Calculations on MgY2 [#63] with PBEsol yield a V/N of 28.1 Å³/atom.
With HISS, we obtain for a (110) film of Rh5Ni (about 8 Å thick ({100} on the underlying cubic axes), with Co for the outermost Ni) a net spin moment of 1.52 Bohr magnetons per atom.
Calculations on a (100) slab of Hf2Ni2Zn3 [#12] (8.2 Å thick) with LDA yield a DOS within ~0.2 eV of EF of 0.777 states/eV per atom.
Calculations on a Ge-for-Ga substitution in CrCo2Ga [#225] (on 1 of 8 sublattice sites) with MACE-MPA-0 (machine-learned potential) yield an energy of substitution of 0.12 eV.
With PBEsol, we obtain for a (110) slab of TaNb2Mo3 [#123] (9.0 Å thick) a work function Φ of 4.54 eV.
With HISS, we obtain for an O-for-C substitution (next to 3 Al and 3 Ti) in Al4Ti3C6 [#166] (doped with 16.7% oxygen) (remark: doubtful: the average over energy may be far from the value at the Fermi level itself, and can even change the other way) a DOS within ~0.4 eV of EF of 0.126 states/eV per atom.
With PBEsol, we obtain for the (100) surface of TiNb2Ge2 [P4/mbm] (10.1 Å film) an E_surf of 2.63 J m⁻².
With r2SCAN, we obtain for CuSnZnMnSe4 [#5] a net spin moment of 0.52 Bohr magnetons per atom.